| formula | symmetry | system | theory | remark | highest-frequency Γ mode without LO–TO splitting [cm-1] |
|---|---|---|---|---|---|
| orthorhombic WNb | Cmmm | at 3 GPa | PET-OMat-S (machine-learned potential) | without LO-TO splitting | 226 |